HSE run on Cs2RbSrSiS4Br (space group P21/c) finished: theoretical energy gap = 4.2 eV
PBE0 run on Ba6SrTh(BO3)6 (space group R-3) finished: magnetic moment per atom = 0.0 μB/atom